DFT results

monoclinic HfO2 (P21/c), F on O's site next to a vacancy of O, on the O site with 4 Hf neighbours at a mean 2.20 Å and the O site with 3 Hf neighbours at a mean 2.08 Å, net spin 0 μB at charge -1 and 1 μB at charge -2
functional: DD-r2SCAN
generalised configuration coordinate offset ΔQ between the -1 and -2 charge states: 2.67 amu^½ Å
largest atom displacement on changing charge state, -1/-2: 0.16 Å